Computed values

Task: estimate the G0W0 from r²SCAN result for CoNiSi4 (R-3m).
Answer: G0W0 electron lifetime at 2 eV 23.1 fs, electron inelastic mean free path λ at 2 eV in the G0W0 approximation 14.4 nm, electron inelastic mean free path λ at 5 eV in the G0W0 approximation 3.9 nm, G0W0 hole lifetime at 2 eV 12.7 fs and G0W0 hole inelastic mean free path at 2 eV 2.9 nm

Task: estimate the G0W0 from r²SCAN result for FeB-type hafnium monosilicide (No. 62).
Answer: G0W0 electron lifetime at 2 eV 12.5 fs, electron inelastic mean free path λ at 2 eV in the G0W0 approximation 6.8 nm, electron inelastic mean free path λ at 5 eV in the G0W0 approximation 0.9 nm, G0W0 hole lifetime at 2 eV 11.5 fs and G0W0 hole inelastic mean free path at 2 eV 3.9 nm